Ca4InO5 in I4/m
functional: r²SCAN
single-crystal elastic constant C16: -0.3 GPa

C<sub>6</sub>H<sub>26</sub>N<sub>4</sub>O<sub>10</sub>S<sub>2</sub> in P-1, triclinic
functional: r²SCAN + SOC
valence-band spin splitting: 0.00 meV
spin-splitting parameter α of the valence band: 0.00 eV Å
magnitude of the conduction-band spin splitting: 0.00 meV
linear spin-splitting coefficient of the conduction band: 0.00 eV Å

Cu<sub>2</sub>HfAl in P6<sub>3</sub>/mmc, hexagonal
functional: r²SCAN
shear modulus: 81.9 GPa
Young modulus: 207 GPa
Poisson ratio: 0.26
calculated density: 9.23 g/cm^3
bulk modulus B: 146 GPa
A^U: 0.01

Mg2NiO3 in Immm
functional: r²SCAN+U
single-crystal elastic constant C11: 357 GPa
single-crystal elastic constant C12: 100 GPa
single-crystal elastic constant C13: 85.8 GPa
single-crystal elastic constant C22: 337 GPa
single-crystal elastic constant C23: 99.7 GPa
single-crystal elastic constant C33: 352 GPa